SrAsH [No. 160], -0.75% biaxial strain in the (0001) plane / r2SCAN / onset of strong absorption (10 per μm) 2.182 eV / reflectance at 589 nm 28.49 % / refractive index at 589 nm 3.248 / extinction coefficient at 589 nm 0.351 / refractive index at 193 nm 1.975 / extinction coefficient at 193 nm 1.915